1. stannite Cu2HgGeS4 in I-42m, No. 121: strained cells' levels (r2SCAN, without spin-orbit coupling) deformation potential Ξ of the conduction band 5.6 eV
2. Cu2SiTe3 in Cc, temperature: 600, bands: hse06, carriers: electrons, doping: 19: strained cells' levels (r2SCAN, without spin-orbit coupling) deformation potential Ξ of the conduction band 4.3 eV